Computed values

## cubic BaSnO3 in Pm-3m, -0.5% uniaxial strain along [001]
PET-OMat-S (machine-learned potential) results
E<sub>strain</sub>: 0.248 meV per atom
uniaxial stress σ (positive in tension): -1.084 GPa

## hexagonal gadolinium oxide in P-3m1, -3% uniaxial strain along [1-100]
SevenNet-0 (machine-learned potential) results
E<sub>strain</sub>: 3.972 meV per atom
uniaxial stress σ (positive in tension): -3.056 GPa